Compound & Symmetry & Case & Method & Surface energy [J/m²] \\
\hline
CuPt-ordered InGaSb2 & - & (11-20) surface, 11.2 Å film & SevenNet-l3i5 (machine-learned potential) & 0.31 \\
WIrO4 & Cmmm & (100) surface, 9.8 Å film & DFT-PBEsol & 1.91 \\